## film of largely disordered Ni3Zr on Al2O3
r²SCAN results
remark: a learned potential made the glass
work function of the parted electrode: 3.473 eV
unrelaxed work of separation: 3.282 J/m²